According to r2SCAN with independent particles and r2SCAN's gap, Mg3SbAs [R-3, #148] has an ε∞ (IPA) of 9.61 and a polarization-dependent absorption edge shift of 0.20 eV.
According to hybrid DFT (HSE06), LiGeCl3 [R3c, #161] has a theoretical bandgap of 3.11 eV.